Calculated properties

Calculations on PdCrOSe (space group #6) (+3% uniaxial strain along [100]) with PET-OMat-S (machine-learned potential) yield an energy relative to the unstrained cell of 3.721 meV/atom and a uniaxial stress, positive in tension of 2.256 GPa.

With PET-OMAD-S (machine-learned potential), we obtain for Sn2Cu3Ag3 (space group #6) (+2% uniaxial strain along [100]) an energy relative to the unstrained cell of 1.112 meV/atom and a uniaxial stress, positive in tension of 1.097 GPa.

With PET-OMat-S+D3(BJ) (machine-learned potential), we obtain for β-gallium(III) oxide (space group #12) (+1% uniaxial strain along [010]) an energy relative to the unstrained cell of 0.865 meV/atom and a uniaxial stress, positive in tension of 2.516 GPa.

Calculations on wurtzite aluminum antimonide (space group #186) (+0.8% biaxial strain in the (0001) plane) with DFT-PBE yield an energy relative to the unstrained cell of 1.178 meV/atom and a mean in-plane stress, positive in tension of 0.897 GPa.

Calculations on Ge3Si3N8 (space group Imm2) (+1% biaxial strain in the (001) plane) with DFT-PBEsol yield an energy relative to the unstrained cell of 2.555 meV/atom and a mean in-plane stress, positive in tension of 4.408 GPa.

With PET-OMAD-S (machine-learned potential), we obtain for β′-ZnAg (-1% biaxial strain in the (001) plane) an energy relative to the unstrained cell of 0.188 meV/atom and a mean in-plane stress, positive in tension of -0.181 GPa.

Calculations on Hf2SnGeO8 (space group Immm) (+1% biaxial strain in the (100) plane) with DFT-PBEsol yield an energy relative to the unstrained cell of 2.577 meV/atom and a mean in-plane stress, positive in tension of 3.470 GPa.

With SevenNet-0 (machine-learned potential), we obtain for WHfO5 (space group #6) (-0.75% biaxial strain in the (100) plane) an energy relative to the unstrained cell of 0.786 meV/atom and a mean in-plane stress, positive in tension of -1.240 GPa.

With MACE-MPA-0 (machine-learned potential), we obtain for Pt2NiCu3 (space group P-3m1) (-2% biaxial strain in the (0001) plane) an energy relative to the unstrained cell of 12.86 meV/atom and a mean in-plane stress, positive in tension of -8.150 GPa.

With DFT (r2SCAN), we obtain for HfTiO4 (space group #216) (-0.5% biaxial strain in the (001) plane) an energy relative to the unstrained cell of 0.241 meV/atom and a mean in-plane stress, positive in tension of -0.295 GPa.

Calculations on cubic perovskite barium tin oxide (+3% biaxial strain in the (111) plane) with PET-MAD-S 1.6 (machine-learned potential) yield an energy relative to the unstrained cell of 23.95 meV/atom and a mean in-plane stress, positive in tension of 8.694 GPa.

With SevenNet-l3i5 (machine-learned potential), we obtain for W2MoTaN4 (space group P3m1) (-3.6% uniaxial strain along [1-100]) an energy relative to the unstrained cell of 13.14 meV/atom and a uniaxial stress, positive in tension of -11.41 GPa.

With PBE+D3(BJ), we obtain for KF (space group Fm-3m) (-1% uniaxial strain along [001]) an energy relative to the unstrained cell of 0.415 meV/atom and a uniaxial stress, positive in tension of -0.705 GPa.

With MACE-MPA-0 (machine-learned potential), we obtain for SrCaRu2O6 (space group Amm2) (+0.8% uniaxial strain along [001]) an energy relative to the unstrained cell of 0.344 meV/atom and a uniaxial stress, positive in tension of 1.154 GPa.

With PET-OMAD-S (machine-learned potential), we obtain for Ge3SiO8 (space group P2) (-1.5% biaxial strain in the (100) plane) an energy relative to the unstrained cell of 6.273 meV/atom and a mean in-plane stress, positive in tension of -7.660 GPa.

Calculations on AlBN2 (space group #156) (+4.5% biaxial strain in the (0001) plane) with PW91 yield an energy relative to the unstrained cell of 51.53 meV/atom and a mean in-plane stress, positive in tension of 20.01 GPa.